Calculated properties

Compound & System & Theory & Remark & Result \\
\hline
GaN(0001) with F at three quarters of a monolayer relative to the top Ga layer & ligand transfer F* + SiHCl(CH3)2 → Cl* + SiHF(CH3)2, which hands Cl to a top Ga atom (originally bonded to 3 N and 3 F), 1.40 nm² supercell & rev-vdW-DF2//r2SCAN+rVV10 & not checked against measurements; the polar slab has an unscreened field & ΔE of the deepest bound state found vs. the separated reactants -1.85 eV \\
SnF4(001) & ligand transfer F* + Ga(CH3)3 → CH3* + GaF(CH3)2, which hands CH3 to a top Sn atom (originally bonded to 6 F), 1.65 nm² cell & RPBE//r2SCAN+rVV10 & not checked against measurements & ΔE of the deepest bound state found vs. the separated reactants -1.36 eV; ΔE_r from the lowest-energy bound state found to the separated products 0.21 eV \\
fluorinated β-phase Ga2O3(010) with 11.6 F per square nanometre & ligand transfer F* + SiCl4 → Cl* + SiFCl3, which hands Cl to a top Ga atom (originally bonded to 3 F and 2 O), 1.37 nm² supercell & r2SCAN+rVV10 & not checked against measurements; the surface is metastable, as it has a lower form & ΔE of the deepest bound state found vs. the separated reactants -1.71 eV \\
F-terminated wurtzite ZnO(10-10) with 11.9 F/nm² & ligand transfer F* + HfCl4 → Cl* + HfFCl3, which hands Cl to a top Zn atom (originally bonded to 4 F and 1 O), 1.34 nm² supercell & HSE06-D3(BJ)//r2SCAN+rVV10 & not checked against measurements; the surface is metastable, as it has a lower form & ΔE of the deepest bound state found vs. the separated reactants -2.59 eV; ΔE_r from the lowest-energy bound state found to the separated products 1.82 eV \\
GaF3(01-12) with a single GaF3 unit added & ligand transfer F* + Hhfac → hfac* + HF, which hands hfac to the added Ga atom (originally bonded to 6 F), 2.01 nm² supercell & RPBE//r2SCAN+rVV10 & not checked against measurements & ΔE of the deepest bound state found vs. the separated reactants -0.41 eV \\
fluorinated bixbyite In2O3(111), F areal density 3.4 × 10¹⁴ cm⁻² & ligand transfer F* + HBr → Br* + HF, which hands Br to a top In atom (originally bonded to 3 O and 3 F), 1.78 nm² supercell & RPBE//r2SCAN+rVV10 & not checked against measurements & ΔE of the deepest bound state found vs. the separated reactants -1.09 eV; ΔE_r from the lowest-energy bound state found to the separated products 0.53 eV \\
amorphous HfOF2 & ligand transfer F* + BCl3 → Cl* + BFCl2, which hands Cl to a top Hf atom (originally bonded to 6 F), 1.39 nm² cell & r2SCAN+rVV10 & not checked against measurements; one site of one small amorphous model & ΔE of the deepest bound state found vs. the separated reactants -1.39 eV; ΔE_r from the lowest-energy bound state found to the separated products 1.05 eV \\
(-111) crystal plane of beta-phase ZrF4, as a surface & ligand transfer F* + Al(C2H5)3 → C2H5* + AlF(C2H5)2, which hands C2H5 to a top Zr atom (originally bonded to 6 F), 1.80 nm² supercell & r2SCAN+rVV10 & not checked against measurements & ΔE of the deepest bound state found vs. the separated reactants -1.73 eV; ΔE_r from the lowest-energy bound state found to the separated products 1.83 eV \\
ZnF2 surface with (110) orientation & ligand transfer F* + GaCl3 → Cl* + GaFCl2, which hands Cl to a top Zn atom (originally bonded to 5 F), 1.65 nm² supercell & r2SCAN+rVV10 & not checked against measurements & ΔE of the deepest bound state found vs. the separated reactants -2.45 eV; ΔE_r from the lowest-energy bound state found to the separated products 2.55 eV \\
alpha-AlF3 (01-12), 5-fold coordinated site & ligand transfer F* + SiBr4 → Br* + SiFBr3, which hands Br to a top Al atom (originally bonded to 5 F), 1.92 nm² supercell & RPBE//r2SCAN+rVV10 & not checked against measurements & ΔE of the deepest bound state found vs. the separated reactants 0.18 eV \\
fluorinated monoclinic ZrO2(-111), with 18.0 F per nm² & ligand transfer F* + AlCl(CH3)2 → Cl* + AlF(CH3)2, which hands Cl to a top Zr atom (originally bonded to 5 F and 3 O; already with 1 Cl in place of as many F), 1.33 nm² cell & RPBE//r2SCAN+rVV10 & not checked against measurements; the starting surface has a lower form; the surface is metastable, as it has a lower form & ΔE of the deepest bound state found vs. the separated reactants -0.32 eV \\
amorphous SiO2 (4.1 F nm⁻²) & ligand transfer F* + Al(C2H5)3 → C2H5* + AlF(C2H5)2, which hands C2H5 to a top Si atom (originally bonded to 3 O and 1 F), 1.45 nm² supercell & rev-vdW-DF2//r2SCAN+rVV10 & not checked against measurements; one patch of a glass that a learned potential made; the surface is metastable, as it has a lower form & ΔE of the deepest bound state found vs. the separated reactants -1.70 eV; ΔE_r from the lowest-energy bound state found to the separated products 0.85 eV \\
amorphous HfO2 (6.7 F nm⁻²) & ligand transfer F* + Al(C2H5)3 → C2H5* + AlF(C2H5)2, which hands C2H5 to a top Hf atom (originally bonded to 5 F and 1 O), 1.19 nm² supercell & RPBE//r2SCAN+rVV10 & not checked against measurements; one patch of a glass that a learned potential made; the surface is metastable, as it has a lower form & ΔE of the deepest bound state found vs. the separated reactants -0.51 eV; ΔE_r from the lowest-energy bound state found to the separated products 0.78 eV \\
amorphous AlOF & ligand transfer F* + AlH(CH3)2 → H* + AlF(CH3)2, which hands H to a top Al atom (originally bonded to 4 F and 2 O), 1.39 nm² cell & rev-vdW-DF2//r2SCAN+rVV10 & not checked against measurements; one site of one small amorphous model; the starting site has a lower form & ΔE of the deepest bound state found vs. the separated reactants -1.94 eV \\
InF3(01-12) & ligand transfer F* + HCl → Cl* + HF, which hands Cl to a top In atom (originally bonded to 6 F), 1.17 nm² cell & ωB97M-V//r2SCAN+rVV10 & not checked against measurements & ΔE of the deepest bound state found vs. the separated reactants -1.35 eV; ΔE_r from the lowest-energy bound state found to the separated products 1.02 eV \\
HfF4 surface with (100) orientation & ligand transfer F* + Al(CH3)3 → CH3* + AlF(CH3)2, which hands CH3 to a top Hf atom (originally bonded to 6 F; already with 1 CH3 in place of as many F), 1.52 nm² supercell & ωB97M-V//r2SCAN+rVV10 & not checked against measurements & ΔE of the deepest bound state found vs. the separated reactants -1.54 eV \\